Simulation summary

crystal  space group  case  method  normal stress σ along the in-plane [100] direction at the highest point of the stress-strain curve (σ > 0 in tension) [GPa]  in-plane normal stress σ ⊥ [100] at σ_max (+ for tension) [GPa]  smallest niobium–aluminum separation at maximum stress between atoms that were neighbours at zero strain [angstrom]  largest separation of initially neighbouring niobium and aluminum atoms at the highest stress reached [angstrom]  minimum Al–Al distance at maximum stress among atoms that are neighbors in the unstrained crystal [angstrom]  max. Al-Al interatomic distance at max. stress (zero-strain neighbor list) [angstrom]
Al3Nb  I4/mmm  D022 structure, in biaxial tension in (001), equal strains in the plane, free along its normal  r2SCAN  23.5  23.5  2.96  3.09  2.96  3.09